First-principles data

(110)-oriented chalcopyrite LiInSe2 surface, film thickness 4.2 Å by MACE-MPA-0 (machine-learned potential) => surface energy σ 0.3 J/m²
(010)-oriented Ru2PtNi surface (space group #8), film thickness 6.6 Å by r2SCAN (remark: doubtful: it includes the strain energy of another functional's geometry) => surface energy σ 2.7 J/m²
(11-20)-oriented ordered W0.5Mo0.5N surface (space group #156), film thickness 5.9 Å by PET-MAD-S 1.6 (machine-learned potential) => surface energy σ 1.4 J/m²
HfWN2 (space group P-6m2), (11-20) surface, 4.4 Å film by PBEsol => surface energy σ 2.8 J/m²